Within PET-OMat-S+D3(BJ) (machine-learned potential), ScSb₃Se₄Te₂ in R3m (+1% (0001) biaxial strain) is found to have an elastic strain energy of 1.242 meV atom⁻¹ and a ⟨σ∥⟩ (tension positive) of 0.717 GPa.
Co2PtNiSi4 in Pm (-3% biaxial strain in the (001) plane) was studied in GFN1-xTB (tight binding) (remark: doubtful: it relaxed to a cell whose proportions differ from the given one's by over 8%), where its elastic strain energy equals 17.10 meV atom⁻¹ and its ⟨σ∥⟩ (tension positive) equals -6.657 GPa.
GeSi2O6 in C2 (+0.75% biaxial strain in the (001) plane) was studied in rigid-ion Morse (force field), where its elastic strain energy equals 0.342 meV atom⁻¹ and its ⟨σ∥⟩ (tension positive) equals 0.535 GPa.
ordered Sn₀.₂₅Ge₀.₇₅Br₂ in P-6m2 ((0001)-plane biaxial strain: -4.5%, cell clamped out of plane) was studied in rev-vdW-DF2, where its elastic strain energy equals 22.62 meV atom⁻¹ and its ⟨σ∥⟩ (tension positive) equals -2.618 GPa.
BaAg2Se2 in I4/mmm (-2% biaxial strain in the (001) plane) was studied in SevenNet-0 (machine-learned potential), where its elastic strain energy equals 4.558 meV atom⁻¹ and its ⟨σ∥⟩ (tension positive) equals -1.477 GPa.
Within MACE-MPA-0 (machine-learned potential), TiTaNbC₃ in I4mm (+0.5% uniaxial strain parallel to [110]) is found to have an elastic strain energy of 0.518 meV atom⁻¹ and a uniaxial stress (+ tensile, − compressive) of 3.010 GPa.
SnBr4 in P21/c (+2.25% shear strain between [010] and [001]) was studied in r2SCAN+D3(BJ), where its elastic strain energy equals 0.273 meV atom⁻¹ and its shearing stress equals 0.107 GPa.
NbMo₃S₃Se₂Te₃ in Pm (+1.5% uniaxial strain parallel to [100]) was studied in PBE+D3(BJ), where its elastic strain energy equals 1.639 meV atom⁻¹ and its uniaxial stress (+ tensile, − compressive) equals 1.968 GPa.
BiCl3 in Pm-3m (+1% biaxial strain in the (001) plane) was studied in DFT-PBEsol, where its elastic strain energy equals 2.300 meV atom⁻¹ and its ⟨σ∥⟩ (tension positive) equals 0.936 GPa.
Within SevenNet-0+D3(BJ) (machine-learned potential), HfZrO4 in P-4m2 (+0.8% biaxial strain in the (001) plane) is found to have an elastic strain energy of 2.380 meV atom⁻¹ and a ⟨σ∥⟩ (tension positive) of 4.225 GPa.
Within DFT-PBEsol, a free-standing 2D crystal of GeC (uniaxial Δa/a0 = +0.8%, with a the shortest lattice vector) is found to have an elastic strain energy of 1.136 meV atom⁻¹ and an in-plane uniaxial stress (+ tensile, − compressive) of 1.140 N/m.
Ag₃Cu₃Sn₂ in Pmm2 (-1.5% (100) biaxial strain) was studied in DFT-PBE (remark: doubtful), where its elastic strain energy equals 2.265 meV atom⁻¹.